Simulation summary

r2SCAN gives B19′ PdTi(010) surface (9.0 Å thick film) an E_vac − EF of 4.18 eV.
HSE06 predicts that Sc2SiSe(110) surface in Cmcm (7.6 Å thick film) has an E_vac − EF of 2.63 eV.
r2SCAN predicts that Sn2Rh2Sr(100) surface in I4/mmm (6.6 Å thick film) has an E_vac − EF of 3.80 eV.
vdW-DF3-opt1 predicts that the (001) surface of Ni2AlP in P21/c (7.8 Å film) has an E_vac − EF of 4.78 eV.
LDA gives AlGa2LaMg(100) surface in I-4m2 (8.6 Å thick film) an E_vac − EF of 4.04 eV.
LDA predicts that In4Rh(001) surface in P4/mmm (12.0 Å thick film) has an E_vac − EF of 4.06 eV.
PBEsol predicts that Al6Ni5Ru(010) surface in Cmmm (18.4 Å thick film) has an E_vac − EF of 4.87 eV.
HSEsol gives a slab model of the (10-10) surface of GaFe3 (about 13 Å thick, with nickel in place of the outermost iron) (remark: doubtful) an E_vac − EF of 4.77 eV.
LDA predicts that Y3CBi(10-10) surface in P63/mmc (5.8 Å thick film) has an E_vac − EF of 3.06 eV.
LDA predicts that SnAgNb4C2(11-20) surface in P-6m2 (4.8 Å thick film) has an E_vac − EF of 4.22 eV.
TM predicts that hafnium dodecaboride(001) surface in Fm-3m (7.3 Å thick film) has an E_vac − EF of 5.44 eV.
PBEsol predicts that Rh6Ca2B(111) surface in Fm-3m (14.0 Å thick film) has an E_vac − EF of 3.97 eV.
vdW-DF3-opt1 predicts that a slab model of the (100) surface of dicobalt nitride (about 8 Å thick, with iridium in place of the outermost cobalt) has an E_vac − EF of 5.43 eV.
r2SCAN gives CsCl-type ZnSc(110) surface (14.0 Å thick film) an E_vac − EF of 3.91 eV.
HSE06 gives a slab model of the (110) surface of MoV2Ti (about 9 Å thick, with hafnium in place of the outermost titanium) an E_vac − EF of 4.45 eV.
r2SCAN+SOC predicts that the (11-20) surface of TaNb3C2N2 in P-6m2 (7.5 Å film) has an E_vac − EF of 4.12 eV.